Calculated properties

intermetallic Hf3Ta9In10 [C2/m, No. 12] by DFT-PBE → average bond length from Ta to its 11 closest atoms 3.025 Å, average bond length from Hf to its 11 closest atoms 3.051 Å